Simulation summary

1. silicon carbodiimide nitride [Aea2, #41], Ba dopant on a Si site: HSE06 hybrid DFT (remark: this charge state isn't settled) distance from the Ba atom to its nearest neighbour, N (charge +2) 2.59 Å, displacement of the Ba atom from the lattice site (charge +2) 1.64 Å, distance from the Ba atom to its nearest neighbour, N (charge +1) 2.59 Å, displacement of the Ba atom from the lattice site (charge +1) 1.61 Å, distance from the Ba atom to its nearest neighbour, N (charge 0) 2.64 Å, displacement of the Ba atom from the lattice site (charge 0) 1.67 Å